{"compound": "Ru2Pt3", "space_group": "#166", "method": "BEEF-vdW", "volume per atom [Å³/atom]": 15.1}
{"compound": "Zn2Ge", "space_group": "#225", "method": "DFT (LDA)", "E_f [eV/atom]": 0.10}